Calculations on monoclinic ordered AuGaTe0.25Se1.75 in Pm, no. 6 with HSE06 yield a calculated VBM–CBM gap of 1.72 eV.

With GAM, we obtain for orthorhombic ordered Hg0.8Zn0.2Se0.8Te0.2 in Imm2, no. 44 (ε_biax = +1% in the (001) plane) a volume of 32.7 Å^3/atom.

Calculations on rhombohedral AuGaSeTe in R3m, no. 160 with r2SCAN+D3(BJ) (remark: doubtful: it includes the strain energy of another functional's geometry) yield an enthalpy of formation of -0.04 eV/atom.

With HSE06, we obtain for Ba4SO3 in P-43m a calculated VBM–CBM gap of 3.57 eV.